First-principles data

Measurements on Si0.5Ge0.5 (alloy, amorphous) find an optical gap of 1.45 eV (film, hydrogenated a-Si,Ge:H, about 50 at.% Ge, glow discharge, Tauc plot). At the HSE06 level, zinc-blende GeSi shows a computed minimum direct band gap of 2.54 eV and a computed band gap with SOC of 1.04 eV.
At the HSE06 level, potassium chlorosulfonate (Pnma, #62) shows a computed minimum direct band gap of 6.09 eV and a computed band gap with SOC of 6.08 eV.